DFT results

Within BEEF-vdW, Ti3Pd4Al in Pmma is found to have a density of states within about 0.4 eV of the Fermi level of 1.026 states/eV per atom, a spin polarisation near the Fermi level of 4.96 % and a largest spin moment on one atom of 0.457 μB.
Within HISS, Fe_Pd (site 3 of 4) in Pd9NiIn2 in P4/mmm (1 in 18) (remark: doubtful: the cells may be in different spin or electronic states, so their differences needn't come from the stated change) is found to have a density of states within about 0.4 eV of the Fermi level of 0.368 states/eV per atom, a spin polarisation near the Fermi level of -16.00 % and a net spin moment of the cell of 7.69 μB.
Ti6C5 in C2/m was studied in PBEsol, where its density of states within about 0.4 eV of the Fermi level equals 0.302 states/eV per atom, its shear modulus (Hill average) equals 172.5 GPa, its Young's modulus (Hill average) equals 410.1 GPa, its Poisson's ratio (Hill average) equals 0.189, its longitudinal speed of sound in a polycrystal equals 9.640 km/s and its transverse speed of sound in a polycrystal equals 5.972 km/s.
Within optPBE-vdW, YLu2Sc3Pd6 in Immm is found to have a density of states within about 0.4 eV of the Fermi level of 0.690 states/eV per atom.
Sr3PtSn3 in P-1 was studied in TASK, where its density of states within about 0.4 eV of the Fermi level equals 0.350 states/eV per atom.
Within PBEsol, neutral Pd_P in BaPdP in P-6m2 (24-atom cell) (remark: doubtful) is found to have a density of states within about 0.4 eV of the Fermi level of 0.531 states/eV per atom.
MnNi6Ga in P-6m2 was studied in PBEsol, where its density of states within about 0.4 eV of the Fermi level equals 1.132 states/eV per atom, its spin polarisation near the Fermi level equals -3.89 %, its shear modulus (Hill average) equals 81.77 GPa, its Young's modulus (Hill average) equals 216.1 GPa, its elastic constant C11 equals 324.9 GPa and its elastic constant C12 equals 154.9 GPa.
Within r2SCAN, LaZnSi in P63/mmc is found to have a density of states within about 0.4 eV of the Fermi level of 0.567 states/eV per atom.
Neutral H_i in Pd7Cu3 in C2/m (30-atom cell) was studied in HSE06, where its density of states within about 0.4 eV of the Fermi level equals 0.585 states/eV per atom.
Within vdW-DF2, KTi2F7 in Cmmm is found to have a density of states within about 0.4 eV of the Fermi level of 0.379 states/eV per atom, a spin polarisation near the Fermi level of 97.41 % and a largest spin moment on one atom of 0.900 μB.
Pt2Ag in P3 was studied in optB88-vdW, where its density of states within about 0.4 eV of the Fermi level equals 0.845 states/eV per atom.
A neutral V-on-Ta antisite (site 1 of 2) in Ta2WVS8 in P3m1 (36-atom cell) was studied in r2SCAN+D3(BJ) (remark: doubtful: the cells may be in different spin or electronic states, so their differences needn't come from the stated change), where its density of states within about 0.4 eV of the Fermi level equals 0.303 states/eV per atom, its spin polarisation near the Fermi level equals -13.61 % and its net spin moment of the cell equals 5.849 μB.
Within HSE06, Hg_Al in La2Ni4AlP3 in P-4m2 (1 in 4) is found to have a density of states within about 0.4 eV of the Fermi level of 0.367 states/eV per atom.
Pb substituting for Sb (site 1 of 3) in Ba2AgZn3Sb4 in C222 (1 in 12) was studied in optB88-vdW, where its density of states within about 0.4 eV of the Fermi level equals 0.267 states/eV per atom.
Neutral V_Pt in Nb6PtGe in Pm-3 (32-atom cell) was studied in optB88-vdW, where its density of states within about 0.4 eV of the Fermi level equals 1.156 states/eV per atom.
Within HSE06, Fe2Co3Pd3 in P-1 is found to have a density of states within about 0.4 eV of the Fermi level of 0.372 states/eV per atom, a spin polarisation near the Fermi level of -41.29 % and a largest spin moment on one atom of 3.238 μB.